Relaxed structures from a DFT study of interstitial Ag at the S core of the 30° Shockley partial in ZnS (F-43m)

They can include metastable forms and reference structures, such as a clean host or a free molecule. Learned potentials proposed many of the starting structures, and made any amorphous part.

Carriers that the clean core traps (288 S and 288 Zn atoms, charge -1, net moment 1 μB), relaxed in r2SCAN:
576
Lattice="20.4859 -18.6917 0.9476 19.2474 18.6917 -1.1336 0 0 15.2456" pbc="T T T"
Zn 12.665 9.677 -0.458
Zn 25.904 9.761 -0.531
S 12.689 12.032 -0.456
S 25.894 12.07 -0.493
S 21.556 5.832 -0.369
Zn 17.113 6.582 -0.365
Zn 23.741 6.631 -0.432
S 17.101 8.923 -0.397
S 23.714 8.953 -0.446
Zn 19.302 9.71 -0.395
S 19.312 12.045 -0.373
Zn 14.905 12.801 -0.382
Zn 21.517 12.845 -0.405
Zn 21.621 3.503 -0.288
S 21.548 15.174 -0.337
Zn 17.175 15.938 -0.294
Zn 12.993 0.315 -0.055
Zn 19.608 0.387 -0.101
Zn 17.557 -2.725 0.081
Zn 24.196 -2.735 0.102
S 15.386 -3.513 0.153
S 28.761 -3.433 0.195
Zn 28.739 -5.807 0.3
Zn 11.016 -2.725 0.328
S 13.259 -6.641 0.35
Zn 8.851 -5.832 0.544
S 8.828 -3.54 0.611
S 35.441 -3.547 0.641
Zn 31.012 -2.76 0.554
Zn 4.514 -2.707 0.732
Zn 29.253 0.625 0.724
S 4.591 -0.376 0.844
S 37.779 -0.412 0.771
Zn 35.606 0.38 0.823
S 31.285 -0.437 0.895
Zn 2.433 0.408 0.917
S 35.748 2.712 0.995
Zn 4.847 3.51 1.097
Zn 31.449 3.582 1.118
S 31.45 5.89 1.186
S 9.401 2.649 1.321
S 29.259 2.858 1.336
Zn 7.132 6.581 1.259
S 11.578 5.791 1.423
Zn 27.024 6.692 1.357
S 27.011 8.998 1.369
Zn 24.81 12.866 1.422
Zn 11.608 3.423 1.477
Zn 24.906 3.53 1.525
S 18.245 5.825 1.548
S 24.855 5.854 1.471
Zn 13.783 6.561 1.496
Zn 20.438 6.609 1.534
S 13.782 8.915 1.457
S 20.414 8.94 1.509
Zn 15.988 9.689 1.506
Zn 22.61 9.736 1.465
S 16.008 12.033 1.524
S 22.608 12.062 1.494
Zn 18.217 12.821 1.537
Zn 9.695 0.277 1.613
S 16.125 2.713 1.608
S 22.741 2.721 1.625
Zn 18.31 3.489 1.628
S 18.261 15.158 1.606
Zn 20.474 15.963 1.578
S 20.725 -0.398 1.821
S 27.384 -0.35 1.753
Zn 16.317 0.381 1.81
Zn 22.892 0.394 1.795
S 14.166 -0.406 1.871
S 23.093 -15.945 2.035
S 18.685 -3.504 1.995
S 25.367 -3.481 2.022
Zn 20.87 -2.728 1.976
Zn 27.572 -2.684 2.044
Zn 18.705 -15.175 2.068
S 18.766 -12.842 2.133
S 25.381 -12.833 2.126
Zn 20.974 -12.053 2.106
S 20.99 -9.715 2.121
Zn 23.198 -8.941 2.127
S 16.555 -6.615 2.139
S 23.191 -6.598 2.086
Zn 18.744 -5.833 2.084
Zn 25.399 -5.83 2.121
Zn 14.261 -2.725 2.054
Zn 14.405 -12.043 2.215
S 14.391 -9.729 2.248
S 27.626 -9.745 2.196
Zn 16.584 -8.937 2.165
S 29.848 -6.611 2.225
S 12.111 -3.556 2.22
Zn 29.837 -8.979 2.282
Zn 12.149 -5.853 2.261
Zn 9.97 -8.931 2.39
S 9.952 -6.627 2.435
Zn 32.075 -5.889 2.396
S 32.119 -3.538 2.469
Zn 7.78 -2.704 2.538
S 5.571 -3.509 2.628
Zn 34.35 -2.767 2.551
S 34.51 -0.423 2.73
Zn 5.705 0.428 2.744
Zn 38.883 0.394 2.683
S 1.322 -0.389 2.816
S 7.819 -0.405 2.811
Zn 32.364 0.423 2.789
Zn 34.692 3.521 2.911
S 32.488 2.738 3.018
S 5.949 2.758 3.012
Zn 8.223 3.456 3.15
Zn 30.347 6.67 3.1
Zn 28.14 3.615 3.229
S 8.227 5.819 3.187
S 28.143 5.916 3.246
Zn 10.452 6.556 3.313
S 10.457 8.926 3.258
Zn 25.904 9.769 3.283
S 25.897 12.079 3.32
S 12.784 2.695 3.428
S 26.013 2.747 3.446
S 14.918 5.815 3.416
S 21.556 5.836 3.442
Zn 17.117 6.588 3.448
Zn 23.74 6.634 3.377
S 17.103 8.928 3.416
S 23.715 8.957 3.366
Zn 12.67 9.681 3.358
Zn 19.304 9.714 3.416
S 12.693 12.034 3.362
S 19.314 12.048 3.439
Zn 14.908 12.802 3.431
Zn 21.519 12.848 3.407
S 19.444 2.718 3.547
Zn 14.975 3.47 3.498
Zn 21.621 3.508 3.519
S 21.55 15.178 3.475
Zn 17.177 15.939 3.519
Zn 26.187 0.432 3.605
S 10.908 -0.449 3.702
S 17.441 -0.397 3.731
S 24.038 -0.395 3.706
Zn 19.607 0.389 3.711
Zn 13.029 0.368 3.765
Zn 22.002 -15.168 3.942
S 22.012 -3.497 3.892
Zn 17.559 -2.725 3.892
Zn 24.209 -2.731 3.905
S 19.785 -15.961 3.968
S 22.067 -12.828 4.009
Zn 17.682 -12.053 4.045
Zn 24.286 -12.057 4.028
S 24.307 -9.709 4.038
Zn 19.885 -8.94 4.027
S 19.866 -6.607 3.992
S 26.529 -6.592 4.04
Zn 15.439 -5.832 4.046
Zn 22.064 -5.834 3.984
S 15.388 -3.513 3.962
S 28.751 -3.434 4.006
S 15.482 -12.847 4.112
S 17.686 -9.724 4.066
Zn 26.525 -8.953 4.09
Zn 28.739 -5.812 4.109
Zn 11.007 -2.715 4.129
Zn 13.284 -8.949 4.16
S 13.261 -6.641 4.155
S 11.08 -9.713 4.281
Zn 8.857 -5.834 4.358
S 8.834 -3.532 4.434
Zn 30.989 -2.773 4.361
S 35.442 -3.545 4.455
Zn 4.514 -2.699 4.547
S 37.782 -0.411 4.584
Zn 35.613 0.384 4.64
S 4.586 -0.366 4.655
S 31.198 -0.407 4.669
Zn 2.423 0.411 4.731
Zn 9.048 0.316 4.835
S 35.75 2.715 4.81
Zn 4.84 3.517 4.914
Zn 31.468 3.595 4.933
S 31.447 5.894 4.997
Zn 29.254 0.624 5.076
S 9.325 2.675 5.075
S 29.254 2.869 5.149
Zn 7.124 6.599 5.082
S 11.563 5.764 5.235
Zn 27.028 6.681 5.158
S 27.014 8.989 5.175
Zn 24.808 12.868 5.237
Zn 11.575 3.377 5.295
Zn 24.896 3.537 5.342
S 24.855 5.856 5.281
Zn 13.768 6.548 5.311
Zn 20.436 6.609 5.346
S 13.777 8.906 5.271
S 20.413 8.94 5.321
Zn 15.984 9.685 5.319
Zn 22.609 9.737 5.276
S 16.006 12.03 5.337
S 22.608 12.062 5.305
Zn 18.216 12.819 5.349
S 16.125 2.711 5.423
S 22.738 2.719 5.433
Zn 18.309 3.489 5.441
S 18.244 5.825 5.36
S 18.259 15.157 5.419
Zn 20.472 15.962 5.391
S 20.734 -0.397 5.625
S 27.318 -0.385 5.582
Zn 16.307 0.378 5.619
Zn 22.904 0.394 5.593
S 14.153 -0.404 5.679
S 23.089 -15.942 5.847
S 18.688 -3.503 5.805
S 25.36 -3.487 5.837
Zn 20.873 -2.728 5.785
Zn 18.709 -15.173 5.881
S 18.767 -12.84 5.945
S 25.379 -12.826 5.939
Zn 20.975 -12.053 5.918
S 20.99 -9.715 5.933
Zn 23.198 -8.943 5.94
S 16.556 -6.615 5.95
S 23.189 -6.6 5.898
Zn 18.746 -5.832 5.894
Zn 25.396 -5.839 5.935
Zn 14.254 -2.727 5.86
Zn 27.572 -2.741 5.876
Zn 14.407 -12.04 6.026
S 27.624 -9.732 6.011
Zn 16.584 -8.936 5.975
S 29.848 -6.605 6.037
S 12.105 -3.552 6.017
S 14.391 -9.728 6.056
Zn 29.838 -8.973 6.096
Zn 12.15 -5.847 6.062
Zn 9.971 -8.935 6.199
S 9.954 -6.631 6.244
Zn 32.073 -5.879 6.208
S 32.109 -3.521 6.277
S 5.571 -3.508 6.44
Zn 34.347 -2.768 6.361
Zn 7.783 -2.704 6.371
S 34.483 -0.421 6.532
Zn 38.878 0.395 6.499
S 1.316 -0.39 6.629
S 7.807 -0.403 6.618
Zn 5.684 0.408 6.581
Zn 32.344 0.423 6.596
Zn 34.691 3.521 6.725
S 5.93 2.747 6.826
S 32.479 2.737 6.832
Zn 30.349 6.671 6.918
Zn 8.197 3.441 6.961
S 8.221 5.811 6.996
Zn 28.123 3.626 7.069
S 28.142 5.918 7.056
Zn 10.447 6.55 7.124
S 10.454 8.921 7.068
Zn 25.904 9.76 7.091
S 25.894 12.07 7.129
S 12.768 2.672 7.235
S 14.912 5.805 7.227
Zn 23.737 6.634 7.189
S 17.1 8.922 7.227
S 23.713 8.955 7.176
Zn 12.666 9.683 7.169
Zn 19.301 9.709 7.229
S 12.687 12.039 7.173
Zn 14.905 12.803 7.242
Zn 21.516 12.843 7.219
S 26.005 2.743 7.258
Zn 14.957 3.457 7.307
Zn 21.616 3.505 7.33
S 21.554 5.833 7.253
Zn 17.111 6.581 7.259
S 19.312 12.044 7.25
S 21.547 15.173 7.286
Zn 17.171 15.939 7.33
S 19.441 2.715 7.357
S 10.922 -0.53 7.481
S 17.436 -0.399 7.537
S 24.018 -0.403 7.519
Zn 19.603 0.386 7.513
Zn 26.154 0.434 7.462
Zn 12.985 0.332 7.594
S 22.006 -3.502 7.704
Zn 17.554 -2.726 7.7
Zn 24.203 -2.739 7.724
S 19.783 -15.961 7.782
Zn 22.001 -15.167 7.757
S 22.066 -12.828 7.822
Zn 24.284 -12.058 7.845
Zn 19.883 -8.942 7.839
S 19.863 -6.609 7.804
Zn 22.061 -5.839 7.798
S 15.382 -3.513 7.769
S 28.749 -3.441 7.831
S 15.477 -12.847 7.924
Zn 17.68 -12.053 7.857
S 17.683 -9.725 7.877
S 24.306 -9.71 7.852
Zn 26.522 -8.952 7.909
S 26.526 -6.593 7.856
Zn 15.436 -5.831 7.856
Zn 28.738 -5.821 7.928
Zn 13.283 -8.949 7.969
S 13.258 -6.642 7.959
Zn 11.025 -2.726 7.98
S 11.08 -9.716 8.091
Zn 8.854 -5.845 8.17
S 8.839 -3.55 8.247
Zn 30.987 -2.768 8.183
S 35.435 -3.543 8.266
Zn 4.511 -2.708 8.364
S 37.762 -0.41 8.393
S 4.57 -0.377 8.478
S 31.18 -0.401 8.483
Zn 2.414 0.411 8.547
Zn 35.589 0.384 8.454
Zn 9.15 0.306 8.614
S 35.742 2.715 8.623
Zn 4.837 3.512 8.736
Zn 31.462 3.591 8.76
S 31.443 5.892 8.813
S 9.33 2.673 8.872
Zn 7.125 6.59 8.898
Zn 29.247 0.623 8.979
S 29.247 2.869 8.969
S 11.563 5.764 9.044
Zn 27.024 6.679 8.975
S 27.011 8.984 8.985
Zn 24.808 12.864 9.048
Zn 11.574 3.377 9.1
S 24.851 5.854 9.091
Zn 13.766 6.546 9.121
S 13.776 8.904 9.079
S 20.411 8.936 9.132
Zn 15.982 9.682 9.13
Zn 22.607 9.733 9.089
S 16.005 12.028 9.146
S 22.606 12.058 9.116
S 16.121 2.708 9.231
S 22.731 2.717 9.242
Zn 24.887 3.537 9.162
S 18.242 5.821 9.171
Zn 20.434 6.605 9.158
Zn 18.214 12.817 9.16
S 18.256 15.154 9.226
Zn 20.469 15.96 9.201
Zn 18.305 3.485 9.252
S 20.717 -0.402 9.432
S 27.299 -0.392 9.394
Zn 16.308 0.374 9.432
Zn 22.883 0.391 9.406
S 14.161 -0.411 9.496
S 18.681 -3.507 9.614
Zn 20.866 -2.732 9.596
S 23.085 -15.944 9.66
Zn 18.703 -15.174 9.695
Zn 20.973 -12.055 9.732
S 20.988 -9.718 9.745
S 23.186 -6.604 9.712
Zn 18.74 -5.835 9.705
S 25.353 -3.492 9.653
Zn 14.255 -2.73 9.675
Zn 27.565 -2.747 9.705
S 18.764 -12.841 9.757
S 25.378 -12.832 9.753
Zn 14.403 -12.041 9.84
S 27.624 -9.74 9.824
Zn 16.58 -8.938 9.787
Zn 23.196 -8.947 9.755
S 16.551 -6.617 9.76
Zn 25.393 -5.844 9.753
S 12.119 -3.581 9.847
S 14.386 -9.729 9.867
Zn 29.838 -8.98 9.91
S 29.847 -6.611 9.852
Zn 12.153 -5.87 9.879
Zn 9.97 -8.945 10.012
Zn 32.069 -5.872 10.023
S 9.954 -6.644 10.054
S 32.101 -3.515 10.097
Zn 34.338 -2.764 10.175
Zn 7.788 -2.703 10.176
S 5.574 -3.513 10.251
S 34.464 -0.418 10.346
Zn 38.873 0.395 10.303
S 1.308 -0.393 10.439
S 7.83 -0.402 10.365
Zn 5.704 0.396 10.39
Zn 32.313 0.418 10.456
Zn 34.679 3.519 10.54
S 5.937 2.738 10.638
S 32.472 2.737 10.653
Zn 30.342 6.665 10.739
Zn 8.209 3.424 10.773
S 8.225 5.798 10.809
Zn 28.121 3.617 10.904
S 28.136 5.916 10.868
Zn 10.447 6.543 10.936
S 10.454 8.915 10.881
Zn 25.901 9.757 10.901
S 25.891 12.065 10.94
S 12.767 2.669 11.042
S 14.911 5.803 11.037
Zn 23.737 6.628 11.004
S 17.098 8.92 11.038
S 23.711 8.949 10.988
Zn 12.666 9.678 10.978
Zn 19.3 9.707 11.04
S 12.69 12.033 10.979
Zn 21.514 12.841 11.03
S 25.994 2.742 11.065
Zn 14.955 3.454 11.116
Zn 21.619 3.501 11.147
S 21.554 5.83 11.064
Zn 17.109 6.579 11.07
S 19.31 12.042 11.061
Zn 14.906 12.8 11.051
S 21.543 15.17 11.095
Zn 17.174 15.938 11.139
S 19.442 2.714 11.169
S 10.92 -0.537 11.329
S 23.993 -0.404 11.322
Zn 19.605 0.384 11.33
Zn 26.139 0.432 11.271
S 17.44 -0.401 11.35
Zn 12.981 0.329 11.397
S 21.998 -3.505 11.515
Zn 17.555 -2.728 11.514
Zn 24.193 -2.736 11.539
S 19.782 -15.962 11.592
Zn 22.001 -15.169 11.572
S 22.066 -12.83 11.635
S 19.858 -6.612 11.615
Zn 22.056 -5.841 11.609
S 15.385 -3.518 11.584
S 28.75 -3.445 11.644
S 15.474 -12.847 11.737
Zn 17.676 -12.055 11.67
Zn 24.288 -12.064 11.661
S 17.679 -9.726 11.688
S 24.306 -9.716 11.665
Zn 26.526 -8.964 11.726
Zn 19.879 -8.944 11.65
S 26.527 -6.603 11.669
Zn 15.435 -5.835 11.669
Zn 28.738 -5.819 11.741
Zn 13.281 -8.957 11.786
S 13.259 -6.651 11.78
Zn 11.019 -2.737 11.783
S 11.077 -9.719 11.906
Zn 8.853 -5.854 11.976
S 8.838 -3.565 12.049
Zn 30.984 -2.716 12.004
S 35.44 -3.547 12.07
Zn 4.509 -2.711 12.172
S 37.775 -0.413 12.2
Zn 35.605 0.382 12.25
S 4.566 -0.383 12.276
S 31.116 -0.374 12.315
Zn 9.104 0.269 12.424
Zn 2.416 0.409 12.352
S 35.746 2.713 12.43
Zn 4.853 3.5 12.553
Zn 31.428 3.579 12.583
S 31.443 5.888 12.628
S 9.338 2.65 12.682
Zn 7.138 6.561 12.724
S 29.229 2.869 12.782
Zn 27.022 6.685 12.783
S 27.009 8.991 12.796
Zn 11.574 3.366 12.911
S 11.564 5.757 12.856
S 24.853 5.849 12.905
Zn 13.765 6.544 12.932
S 13.776 8.902 12.89
S 20.41 8.935 12.943
Zn 15.982 9.683 12.941
Zn 22.606 9.73 12.9
S 22.602 12.053 12.927
Zn 24.804 12.857 12.858
S 16.123 2.708 13.041
Zn 24.903 3.526 12.988
S 18.243 5.821 12.981
Zn 20.435 6.604 12.969
S 16.005 12.028 12.957
Zn 18.213 12.818 12.971
S 18.257 15.155 13.038
Zn 20.471 15.96 13.012
S 22.738 2.717 13.059
Zn 18.307 3.485 13.063
S 20.722 -0.4 13.25
S 27.219 -0.416 13.171
Zn 16.315 0.376 13.243
Zn 22.891 0.39 13.225
S 14.169 -0.413 13.3
Zn 29.252 0.627 13.338
S 18.681 -3.507 13.428
Zn 20.866 -2.731 13.41
S 23.092 -15.946 13.472
Zn 18.703 -15.175 13.504
Zn 20.971 -12.057 13.543
S 23.18 -6.609 13.521
Zn 18.74 -5.835 13.518
S 25.339 -3.506 13.462
Zn 14.257 -2.73 13.485
Zn 27.545 -2.733 13.499
S 18.763 -12.842 13.568
S 25.384 -12.841 13.567
S 27.628 -9.759 13.639
S 20.985 -9.72 13.555
Zn 16.58 -8.939 13.6
Zn 23.193 -8.95 13.564
S 16.551 -6.617 13.574
Zn 25.387 -5.85 13.56
Zn 14.399 -12.045 13.655
S 14.387 -9.731 13.684
Zn 29.836 -8.983 13.721
S 29.848 -6.615 13.663
Zn 12.149 -5.868 13.693
S 12.118 -3.578 13.659
Zn 9.968 -8.939 13.826
Zn 32.072 -5.879 13.826
S 9.95 -6.637 13.87
S 32.117 -3.528 13.891
Zn 34.351 -2.769 13.981
Zn 7.767 -2.686 13.955
S 5.562 -3.526 14.061
S 34.514 -0.429 14.145
Zn 38.879 0.392 14.116
S 7.839 -0.434 14.176
Zn 5.746 0.365 14.174
Zn 32.355 0.37 14.212
S 1.317 -0.393 14.253
Zn 34.676 3.511 14.346
S 5.949 2.718 14.455
S 32.482 2.709 14.452
Zn 30.345 6.676 14.545
Zn 8.237 3.334 14.608
S 8.236 5.748 14.633
Zn 28.15 3.657 14.704
S 28.133 5.95 14.684
Zn 10.442 6.539 14.742
S 10.453 8.912 14.691
S 14.915 5.806 14.847
S 12.773 2.669 14.857
S 26.024 2.732 14.883
Zn 14.958 3.456 14.925
S 19.444 2.716 14.981
S 10.908 -0.51 15.14
Zn 26.152 0.397 15.094
S 17.442 -0.398 15.166
S 23.997 -0.403 15.151
S 22 -3.504 15.328
S 19.784 -15.963 15.402
Zn 22.002 -15.171 15.379
S 22.066 -12.83 15.444
S 19.86 -6.611 15.426
Zn 22.058 -5.84 15.42
S 15.478 -12.853 15.547
Zn 17.677 -12.057 15.48
Zn 24.285 -12.06 15.465
S 17.682 -9.728 15.5
S 24.307 -9.712 15.473
Zn 26.525 -8.956 15.528
Zn 19.881 -8.944 15.462
S 26.53 -6.597 15.476
Zn 15.437 -5.831 15.482
Zn 13.284 -8.948 15.598
S 11.081 -9.709 15.719
